DFT results

When Ni3Sn4 in C2/m (averaged over orientations, single crystal with fully diffuse surfaces) is calculated with RPBE + a Boltzmann size-effect model (remark: not checked against measurements; its bulk resistivity comes from a calculation that missed its lab check), the resistivity at 295 K for a film thickness of 5 nm is 34.8 uOhm cm, the resistivity at 295 K for a film thickness of 10 nm is 26.5 uOhm cm, the resistivity at 295 K for a film thickness of 20 nm is 22.1 uOhm cm and the resistivity at 295 K for a film thickness of 50 nm is 19.4 uOhm cm.
When MoB in I41/amd (averaged over orientations, single crystal with fully diffuse surfaces) is calculated with RPBE + a Boltzmann size-effect model (remark: not checked against measurements; its bulk resistivity comes from a calculation that missed its lab check), the resistivity at 295 K for a film thickness of 5 nm is 25.3 uOhm cm, the resistivity at 295 K for a film thickness of 10 nm is 20.0 uOhm cm, the resistivity at 295 K for a film thickness of 20 nm is 17.3 uOhm cm and the resistivity at 295 K for a film thickness of 50 nm is 15.7 uOhm cm.